monoclinic NbNiPt in C2/c, no. 15 by GGA-PBEsol -> mass density 13.53 g/cm^3, mean NN distance 2.667 Å, cell length a 4.695 Å, lattice constant b 8.134 Å, c lattice constant 4.741 Å, cell angle beta (conventional cell) 109.9 degrees